{"compound": "solute F at the coherent Ir(111)/Ru(0001) heterointerface", "system": "one solute per 0.77 nm² of interface, lattice-matched at 1:1 surface cells with a 0° twist, mismatch strain of 0.5% and 0.5% taken up by Ru", "method": "RPBE", "remark": "the same calculation in r2SCAN missed its lab check; an idealized interface, with no sites tried inside the Ru; the conductor would break within itself first", "Rice-Wang ΔW_sep per solute, solute retained on the cleaved Ir surface (< 0 embrittling) [eV]": -4.03}
{"compound": "HfO2 in the polar orthorhombic Pca2_1 structure with Al replacing 12.5% and Si replacing 6.25% of the cations, charge-balanced by vacancies on 3.12% of the O sites", "system": "cell and ions relaxed to zero stress, single Hf26Al4Si2O62 SQS cell, single-domain state, 1 along the long axis, 3 along P measured from the fluorite phase", "method": "DFT-LDA", "remark": "not checked against measurements; uncertain, as one strain is very soft", "d33 [pm/V]": -5.8, "d31 [pm/V]": 8.0, "d32 [pm/V]": -6.1, "d15 [pm/V]": -0.8, "d24 [pm/V]": 25.0}
{"compound": "amorphous SiO2 with 4.1 OH per nm²", "system": "reaction O-H* + SiMe3(NHSiMe3) → O-SiMe2(NHSiMe3)* + CH4 (first ligand exchange), 1.45 nm² cell", "method": "transition-state theory on r²SCAN+rVV10", "remark": "this method missed its lab check on barriers; one patch of a glass that a learned potential made", "log10(kf/s⁻¹) at 100 °C starting from the adsorbed pre-reaction complex": -6.1, "log10(kf/s⁻¹) at 200 °C starting from the adsorbed pre-reaction complex": -1.9, "log10(kf/s⁻¹) at 300 °C starting from the adsorbed pre-reaction complex": 0.8, "log10(kf/s⁻¹) at 400 °C starting from the adsorbed pre-reaction complex": 2.8}
{"compound": "pristine ruthenium (0001) substrate", "system": "intact adsorbed Ta(NMe2)5, adsorption density 0.99 nm⁻²", "method": "r²SCAN on r²SCAN+rVV10 geometries", "remark": "at best metastable, as a reacted form is lower", "work function after adsorption [eV]": 3.25}
{"compound": "reaction SiHI* → SiI* + H* on Si-terminated ZrSi2(021) (axes c < a < b)", "method": "RPBE//rev-vdW-DF2", "remark": "not checked against measurements", "reaction energy for separately adsorbed reactants and products [eV]": -0.66}
{"compound": "Hf(OMe)4 adsorbed on amorphous HfO2 with 6.7 OH per nm²", "system": "coverage 0.84 per nm², intact", "method": "rev-vdW-DF2//r²SCAN+rVV10", "remark": "not checked against measurements; one small patch, and a learned potential made the glass; counts from the monomer, though the vapour can be largely dimers", "binding energy to the surface (negative if bound) [eV]": -2.75}
{"compound": "the gas-phase oxidative addition Ir(MeCp) + HI → IrH(MeCp)I", "method": "r²SCAN-D4//ωB97X-D3(BJ)", "remark": "the same calculation in ωB97M-V missed its lab check on activation energies; strong spin-orbit coupling is left out", "activation enthalpy at 298 K relative to the separated reactants on the triplet surface [kJ/mol]": -104.8}
{"compound": "a regular Zn-O bond near the interface of amorphous HfO2 on amorphous InGaZnO4", "system": "0.4 Å into the amorphous HfO2 from interface 1, total charge 0, reaction: Zn-O + H2 → Zn-H + H-O", "method": "HSE", "remark": "one path at one site in one model; the reactants have a lower arrangement; not checked against measurements", "forward reaction barrier [eV]": 0.77}